First-principles data

Q: What does r²SCAN shifted to the HSE06 gap give for orthorhombic CaZnOSe (space group Pnma)?
A: The energy at which direct absorption first reaches 1 per micrometre is 3.30 eV, the computed offset of the absorption onset above the band gap is 0.10 eV, the energy at which direct absorption first reaches 10 per micrometre is 4.49 eV, the linear absorption coefficient (direct transitions, 589 nm) is 0.00 per μm and the maximum theoretical PV efficiency for a 0.5-micrometer-thick absorber (direct absorption only) is 2.1 %.

Task: estimate the r²SCAN+rVV10 shifted to the HSE06 gap result for triclinic C12H9NO4S2 (space group P-1).
Answer: energy at which direct absorption first reaches 1 per micrometre 4.70 eV, computed offset of the absorption onset above the band gap 0.14 eV, energy at which direct absorption first reaches 10 per micrometre 4.79 eV, linear absorption coefficient (direct transitions, 589 nm) 0.00 per μm and maximum theoretical PV efficiency for a 0.5-micrometer-thick absorber (direct absorption only) 0.0 %

Q: What does r²SCAN shifted to the HSE06 gap give for orthorhombic thallium titanyl phosphate (space group Pnna)?
A: The energy at which direct absorption first reaches 1 per micrometre is 3.84 eV, the computed offset of the absorption onset above the band gap is 0.27 eV, the energy at which direct absorption first reaches 10 per micrometre is 4.10 eV, the linear absorption coefficient (direct transitions, 589 nm) is 0.00 per μm and the maximum theoretical PV efficiency for a 0.5-micrometer-thick absorber (direct absorption only) is 0.3 %.

Q: What does r²SCAN shifted to the HSE06 gap give for BaPdO3 (space group P63/mmc)?
A: The energy at which direct absorption first reaches 1 per micrometre is 3.83 eV, the computed offset of the absorption onset above the band gap is 0.67 eV, the energy at which direct absorption first reaches 10 per micrometre is 3.93 eV, the linear absorption coefficient (direct transitions, 589 nm) is 0.00 per μm and the maximum theoretical PV efficiency for a 0.5-micrometer-thick absorber (direct absorption only) is 0.4 %.

Task: estimate the r²SCAN shifted to the HSE06 gap result for rhombohedral Cs2LiAl3F12 (space group R-3m).
Answer: energy at which direct absorption first reaches 1 per micrometre 9.74 eV, computed offset of the absorption onset above the band gap 0.12 eV, energy at which direct absorption first reaches 10 per micrometre 10.82 eV, linear absorption coefficient (direct transitions, 589 nm) 0.00 per μm and maximum theoretical PV efficiency for a 0.5-micrometer-thick absorber (direct absorption only) 0.0 %

Q: What does r²SCAN shifted to the HSE06 gap give for triclinic Gd3Y13O24 (space group P1)?
A: The energy at which direct absorption first reaches 1 per micrometre is 5.62 eV, the computed offset of the absorption onset above the band gap is 0.09 eV, the energy at which direct absorption first reaches 10 per micrometre is 6.37 eV, the linear absorption coefficient (direct transitions, 589 nm) is 0.00 per μm and the maximum theoretical PV efficiency for a 0.5-micrometer-thick absorber (direct absorption only) is 0.0 %.

Q: What does r²SCAN shifted to the HSE06 gap give for monoclinic SmZrF7 (space group P21) (remark: 4f levels left out)?
A: The energy at which direct absorption first reaches 1 per micrometre is 8.67 eV, the computed offset of the absorption onset above the band gap is 0.22 eV, the energy at which direct absorption first reaches 10 per micrometre is 8.78 eV, the linear absorption coefficient (direct transitions, 589 nm) is 0.00 per μm and the maximum theoretical PV efficiency for a 0.5-micrometer-thick absorber (direct absorption only) is 0.0 %.

Q: What does r²SCAN shifted to the HSE06 gap give for ilmenite CdSnO3 (space group R-3)?
A: The energy at which direct absorption first reaches 1 per micrometre is 3.27 eV, the computed offset of the absorption onset above the band gap is 0.47 eV, the energy at which direct absorption first reaches 10 per micrometre is 3.98 eV, the linear absorption coefficient (direct transitions, 589 nm) is 0.00 per μm and the maximum theoretical PV efficiency for a 0.5-micrometer-thick absorber (direct absorption only) is 3.0 %.

Q: What does r²SCAN shifted to the HSE06 gap give for monoclinic K3NaW2O8 (space group C2/c)?
A: The energy at which direct absorption first reaches 1 per micrometre is 6.63 eV, the computed offset of the absorption onset above the band gap is 0.08 eV, the energy at which direct absorption first reaches 10 per micrometre is 6.73 eV, the linear absorption coefficient (direct transitions, 589 nm) is 0.00 per μm and the maximum theoretical PV efficiency for a 0.5-micrometer-thick absorber (direct absorption only) is 0.0 %.

Task: estimate the r²SCAN+rVV10 shifted to the HSE06 gap result for Ag3I2F (space group Cmcm).
Answer: energy at which direct absorption first reaches 1 per micrometre 3.22 eV, computed offset of the absorption onset above the band gap 0.59 eV, energy at which direct absorption first reaches 10 per micrometre 3.83 eV, linear absorption coefficient (direct transitions, 589 nm) 0.00 per μm and maximum theoretical PV efficiency for a 0.5-micrometer-thick absorber (direct absorption only) 2.1 %

Q: What does r²SCAN+rVV10 shifted to the HSE06 gap give for triclinic ZrF4·3H2O (space group P-1)?
A: The energy at which direct absorption first reaches 1 per micrometre is 7.74 eV, the computed offset of the absorption onset above the band gap is 0.09 eV, the energy at which direct absorption first reaches 10 per micrometre is 8.19 eV, the linear absorption coefficient (direct transitions, 589 nm) is 0.00 per μm and the maximum theoretical PV efficiency for a 0.5-micrometer-thick absorber (direct absorption only) is 0.0 %.

Q: What does r²SCAN+rVV10 shifted to the HSE06 gap give for monoclinic RaBiBS4 (space group C2/m)?
A: The energy at which direct absorption first reaches 1 per micrometre is 3.05 eV, the computed offset of the absorption onset above the band gap is 0.30 eV, the energy at which direct absorption first reaches 10 per micrometre is 3.20 eV, the linear absorption coefficient (direct transitions, 589 nm) is 0.00 per μm and the maximum theoretical PV efficiency for a 0.5-micrometer-thick absorber (direct absorption only) is 3.6 %.

Task: estimate the r²SCAN+rVV10 shifted to the HSE06 gap result for monoclinic C12H22BN (space group P21).
Answer: energy at which direct absorption first reaches 1 per micrometre 7.77 eV, computed offset of the absorption onset above the band gap 0.07 eV, energy at which direct absorption first reaches 10 per micrometre 8.03 eV, linear absorption coefficient (direct transitions, 589 nm) 0.00 per μm and maximum theoretical PV efficiency for a 0.5-micrometer-thick absorber (direct absorption only) 0.0 %

Q: What does r²SCAN shifted to the HSE06 gap give for monoclinic aluminium phosphate (space group P21)?
A: The energy at which direct absorption first reaches 1 per micrometre is 9.06 eV, the computed offset of the absorption onset above the band gap is 1.64 eV, the energy at which direct absorption first reaches 10 per micrometre is 9.57 eV, the linear absorption coefficient (direct transitions, 589 nm) is 0.00 per μm and the maximum theoretical PV efficiency for a 0.5-micrometer-thick absorber (direct absorption only) is 0.0 %.

Q: What does r²SCAN shifted to the HSE06 gap give for tetragonal Cs4KF5 (space group I4/m)?
A: The energy at which direct absorption first reaches 1 per micrometre is 7.65 eV, the computed offset of the absorption onset above the band gap is 0.33 eV, the energy at which direct absorption first reaches 10 per micrometre is 8.34 eV, the linear absorption coefficient (direct transitions, 589 nm) is 0.00 per μm and the maximum theoretical PV efficiency for a 0.5-micrometer-thick absorber (direct absorption only) is 0.0 %.

Task: estimate the r²SCAN shifted to the HSE06 gap result for YRuF6 (space group R-3).
Answer: energy at which direct absorption first reaches 1 per micrometre 2.81 eV, computed offset of the absorption onset above the band gap 0.12 eV, energy at which direct absorption first reaches 10 per micrometre 7.15 eV, linear absorption coefficient (direct transitions, 589 nm) 0.00 per μm and maximum theoretical PV efficiency for a 0.5-micrometer-thick absorber (direct absorption only) 1.9 %

Q: What does r²SCAN+rVV10 shifted to the HSE06 gap give for hexagonal LaGdH2Cl4 (space group P-6m2)?
A: The energy at which direct absorption first reaches 1 per micrometre is 5.32 eV, the computed offset of the absorption onset above the band gap is 0.02 eV, the energy at which direct absorption first reaches 10 per micrometre is 5.76 eV, the linear absorption coefficient (direct transitions, 589 nm) is 0.00 per μm and the maximum theoretical PV efficiency for a 0.5-micrometer-thick absorber (direct absorption only) is 0.0 %.

Task: estimate the r²SCAN+rVV10 shifted to the HSE06 gap result for monoclinic CuZn(OH)3Cl (space group P21/m).
Answer: energy at which direct absorption first reaches 1 per micrometre 4.46 eV, computed offset of the absorption onset above the band gap 0.42 eV, energy at which direct absorption first reaches 10 per micrometre 4.53 eV, linear absorption coefficient (direct transitions, 589 nm) 0.00 per μm and maximum theoretical PV efficiency for a 0.5-micrometer-thick absorber (direct absorption only) 0.0 %

Task: estimate the r²SCAN shifted to the HSE06 gap result for monoclinic SrCuZnF6 (space group C2).
Answer: energy at which direct absorption first reaches 1 per micrometre 4.79 eV, computed offset of the absorption onset above the band gap 0.03 eV, energy at which direct absorption first reaches 10 per micrometre 7.99 eV, linear absorption coefficient (direct transitions, 589 nm) 0.00 per μm and maximum theoretical PV efficiency for a 0.5-micrometer-thick absorber (direct absorption only) 0.0 %

Task: estimate the r²SCAN+U shifted to the HSE06 gap result for monoclinic Na2MnP5O15 (space group P21/m).
Answer: energy at which direct absorption first reaches 1 per micrometre 4.15 eV, computed offset of the absorption onset above the band gap 0.57 eV, energy at which direct absorption first reaches 10 per micrometre 4.25 eV, linear absorption coefficient (direct transitions, 589 nm) 0.00 per μm and maximum theoretical PV efficiency for a 0.5-micrometer-thick absorber (direct absorption only) 0.2 %

Task: estimate the r²SCAN+U shifted to the HSE06 gap result for Ni3TeO6 (space group P21/c).
Answer: energy at which direct absorption first reaches 1 per micrometre 4.25 eV, computed offset of the absorption onset above the band gap 0.77 eV, energy at which direct absorption first reaches 10 per micrometre 4.70 eV, linear absorption coefficient (direct transitions, 589 nm) 0.00 per μm and maximum theoretical PV efficiency for a 0.5-micrometer-thick absorber (direct absorption only) 0.0 %

Q: What does r²SCAN+rVV10 shifted to the HSE06 gap give for triclinic C4H12N2O13Sr2 (space group P-1)?
A: The energy at which direct absorption first reaches 1 per micrometre is 5.35 eV, the computed offset of the absorption onset above the band gap is 0.38 eV, the energy at which direct absorption first reaches 10 per micrometre is 6.69 eV, the linear absorption coefficient (direct transitions, 589 nm) is 0.00 per μm and the maximum theoretical PV efficiency for a 0.5-micrometer-thick absorber (direct absorption only) is 0.0 %.

Task: estimate the r²SCAN shifted to the HSE06 gap result for monoclinic Sr2Ge2S5 (space group P21/c).
Answer: energy at which direct absorption first reaches 1 per micrometre 3.24 eV, computed offset of the absorption onset above the band gap 0.11 eV, energy at which direct absorption first reaches 10 per micrometre 3.55 eV, linear absorption coefficient (direct transitions, 589 nm) 0.00 per μm and maximum theoretical PV efficiency for a 0.5-micrometer-thick absorber (direct absorption only) 2.6 %

Task: estimate the r²SCAN shifted to the HSE06 gap result for orthorhombic strontium magnesium fluoride (space group Cmc21).
Answer: energy at which direct absorption first reaches 1 per micrometre 9.21 eV, computed offset of the absorption onset above the band gap 0.09 eV, energy at which direct absorption first reaches 10 per micrometre 9.85 eV, linear absorption coefficient (direct transitions, 589 nm) 0.00 per μm and maximum theoretical PV efficiency for a 0.5-micrometer-thick absorber (direct absorption only) 0.0 %